Calculated properties

Q: What does RPA+rSE@PBEsol//r²SCAN+rVV10 give for Hf(NMe2)4 adsorbed on bare Ge(100), with buckled dimers (p(2×2)) (coverage 0.78 per nm², intact) (remark: not checked against measurements)?
A: The E_ad (negative values indicate attraction to the surface) is -3.16 eV.

Task: estimate the optB88-vdW//rev-vdW-DF2 result for NH3 adsorbed on Rh(111) with an Cl precoverage of 7.0 nm⁻² (1.01 nm² surface supercell) (remark: the same calculation in rev-vdW-DF2 missed its lab check on clean surfaces).
Answer: adsorption energy, with more negative values meaning stronger binding -1.20 eV and coverage-induced change in adsorption energy from the clean surface (positive if weaker) -0.07 eV

Task: estimate the RPBE-D3//r²SCAN+rVV10 result for SiMe3Cl adsorbed on bare anatase TiO2(101) (0.86 intact molecules per nm²) (remark: not checked against measurements; at best metastable, as a reacted form is lower in r2SCAN+rVV10).
Answer: E_ad (negative values indicate attraction to the surface) -0.66 eV

Q: What does rev-vdW-DF2 give for SiH4 on (1×1)-H/Co(0001), H at fcc sites (1.19 intact molecules per nm²) (remark: not checked against measurements)?
A: The E_ad (negative values indicate attraction to the surface) is -0.19 eV.

Task: estimate the RPBE//rev-vdW-DF2 result for WF6/W(110) (remark: the same calculation in rev-vdW-DF2 missed its lab check; an adsorbed state has a lower form, perhaps behind a barrier; some starts fell apart, so it may be short-lived).
Answer: adsorption energy, with more negative values meaning stronger binding -0.17 eV and energy of formation from W(s), HF(g) and H2(g) -2.65 eV

Q: What does rev-vdW-DF2//r²SCAN+rVV10 give for SF6 adsorbed on hydroxylated α-Al2O3(0001), with 15.3 bridging OH per nm² (coverage 0.73 per nm², intact) (remark: not checked against measurements)?
A: The E_ad (negative values indicate attraction to the surface) is -0.20 eV.

Task: estimate the RPBE-D3//r²SCAN+rVV10 result for SiH3(NMe2) adsorbed on diamond(100)-(2×1), with one H on each dimer atom (0.99 intact molecules per nm²) (remark: not checked against measurements).
Answer: E_ad (negative values indicate attraction to the surface) -0.38 eV

Task: estimate the ωB97M-V//r²SCAN+rVV10 result for ZnEt2 adsorbed on bare β-Si3N4(0001) (0.67 intact molecules per nm²) (remark: not checked against measurements; the surface is metastable, as it has a lower form; at best metastable, as a reacted form is lower in r2SCAN+rVV10).
Answer: E_ad (negative values indicate attraction to the surface) -0.67 eV

Task: estimate the r²SCAN+rVV10 result for HNEtMe adsorbed on α-quartz SiO2(0001) with 9.7 geminal silanols per nm² (0.70 intact molecules per nm²) (remark: this method missed its lab check; at best metastable, as a reacted form is lower in r2SCAN+rVV10).
Answer: E_ad (negative values indicate attraction to the surface) -0.79 eV

Q: What does optB88-vdW//rev-vdW-DF2 give for NH3 adsorbed on the Si-terminated Mo5Si3(110) surface (remark: the same calculation in rev-vdW-DF2 missed its lab check)?
A: The adsorption energy, with more negative values meaning stronger binding is -0.92 eV.

Task: estimate the optB88-vdW//rev-vdW-DF2 result for MoH2Cp2 adsorbed on Si-terminated tetragonal MoSi2(112) precovered with 15.7 Si per nm² (1.65 nm² surface supercell) (remark: the same calculation in rev-vdW-DF2 missed its lab check on clean surfaces; the surface itself rearranges; the layer rearranges into a lower form than its reference; an adsorbed state may be short-lived; the search may have missed a lower arrangement of the layer; the layer is metastable).
Answer: adsorption energy, with more negative values meaning stronger binding -2.41 eV

Q: What does r²SCAN+rVV10 give for AlMe3 adsorbed on hydroxylated tetragonal SrTiO3(001), SrO-ended, with 3.3 OH that bridge two Sr and 3.3 lattice OH per nm² (0.83 intact molecules per nm²) (remark: not checked against measurements; the real surface's reconstruction is left out; counts from the monomer, though the vapour can be largely dimers; the surface is metastable, as it has a lower form; a bond of the surface opens)?
A: The E_ad (negative values indicate attraction to the surface) is -2.63 eV.